Task: estimate the DD-PBE0 on HSE06 geometries result for Al on Ti's site in tetragonal SrTiO3 (I4/mcm) (charge +1, spin 1, about C1 symmetry, nucleus: Sr with 12 O at 2.66 to 2.86 Å, 2.84 Å from the atom with the most spin) (remark: some of the distortion may be the host's own).
Answer: electric quadrupole coupling constant of strontium-87 11.4 MHz and net unpaired spin inside the atomic Voronoi polyhedron -0.005 electrons